DFT results

Q: What does HSE06 hybrid DFT give for Zn2MgS3 [I-4m2] (+2.25% shear strain between [001] and [110])?
A: The calculated band gap is 3.62 eV.

Task: estimate the HSE06 hybrid DFT result for InAgS2O8 [C2/m].
Answer: calculated band gap 4.48 eV

Q: What does HSE06 hybrid DFT give for AuKSe [Pnma]?
A: The calculated band gap is 2.79 eV.

Q: What does M06-2X give for Mn2La2O3Te2 [Immm]?
A: The calculated band gap is 4.97 eV.

Task: estimate the SOGGA result for ScLiS2 [P3m1].
Answer: calculated band gap 1.77 eV

Q: What does DFT (PBEsol) give for Be2SeTe [I-42d]?
A: The calculated band gap is 2.05 eV.

Task: estimate the OFR2 result for CaGe [Cmcm].
Answer: calculated band gap 0.00 eV

Task: estimate the HISS result for AuPtMo2 [Cmmm].
Answer: calculated band gap 0.00 eV